DFT results

According to r2SCAN+rVV10, a surface O atom (bonded to Si, and to Ge of the adsorbate; 0.3 Å below the adsorbate-free surface's top heavy atom; one of 2 alike) beside the adsorbed product of the step O-H* + O-GeH3* → (O)2GeH2* + H2 (earlier: Ge2H6 binds at O-H and loses GeH3 as GeH4; GeH3 = germyl) on amorphous SiO2 with 4.1 OH per nm² (coverage 0.69 per nm²) (remark: one small patch, and a learned potential made the glass; the surface is metastable, as it has a lower form; the product may have lower forms) has a bond length d(O-Si) of 1.61 Å and a r(O_surf–Ge_ads) of 1.77 Å.